Calculations on a (001) slab of Ni5GeAs2 (film thickness ~11 Å, plane indexed on the ordered lattice, P replacing the outermost As atoms) with HSE12s+SOC yield a density of states N(E) averaged over approximately E_F ± 0.2 eV of 0.358 states/eV per atom.

Calculations on the LaNi2SnP (100) surface (P4/nmm) (10.6 Å thin film) with MS-B86bl yield a density of states N(E) averaged over approximately E_F ± 0.2 eV of 0.630 states/eV per atom.

Calculations on In5N3As2 (R-3m) with DFT-PBEsol yield a density of states N(E) averaged over approximately E_F ± 0.2 eV of 0.257 states/eV per atom, a Voigt–Reuss–Hill shear modulus of 37.56 GPa, a Hill Young's modulus E_H of 101.1 GPa, a C11 of 157.0 GPa, a C12 of 96.62 GPa and a C13 of 83.48 GPa.

With DFT (r2SCAN), we obtain for YAg2GaAl (P4/nmm) a density of states N(E) averaged over approximately E_F ± 0.2 eV of 0.502 states/eV per atom.

Calculations on the (110) surface of Sc3PdNi2 (P4/mmm) (4.5 Å film) with DFT (r2SCAN) yield a density of states N(E) averaged over approximately E_F ± 0.2 eV of 0.729 states/eV per atom.

Calculations on MnGaGe (I4/mmm) with HSE12s yield a density of states N(E) averaged over approximately E_F ± 0.2 eV of 0.239 states/eV per atom, a spin polarization around the Fermi energy of -22.25 % and a maximum spin magnetic moment on a single atom of 4.023 μ_B. As measured, MnGaGe (Cu2Sb type, P4/nmm) has an ordered moment of 1.66 μB (for Mn, M(I) site).

With DFT (LDA), we obtain for the Pt4AgCu5 (101) surface (P4/mmm) (10.8 Å thin film) a density of states N(E) averaged over approximately E_F ± 0.2 eV of 0.735 states/eV per atom.

With N12, we obtain for the Ir2Si (001) surface (Pnma) (3.8 Å thin film) a density of states N(E) averaged over approximately E_F ± 0.2 eV of 1.220 states/eV per atom.